Calculated properties

formula & system & theory & remark & result \\
\hline
(100) silicon substrate, originally bare with buckled dimers in a p(2×2) pattern, that has taken up 10.2 × 10¹⁴ F atoms cm⁻² & recoil ejection of F from the surface, F knocked outward at 0° to the surface normal, no atom higher, 1 F-Si bond to the substrate, 1.18 nm² supercell at 0 K & RPBE on r2SCAN geometries & the same calculation in r2SCAN missed its lab check on differences between elements' cohesive energies & unrelaxed removal energy of neutral F (all atoms fixed) 5.46 eV \\
α-cristobalite SiO2(101) with 4.9 single silanols per nm² & recoil ejection of H from the surface, H knocked outward at 0° to the surface normal, no atom higher, 1 H-O bond to the substrate, 1.63 nm² supercell at 0 K & r²SCAN & not checked against measurements & unrelaxed removal energy of neutral H (all atoms fixed) 5.57 eV \\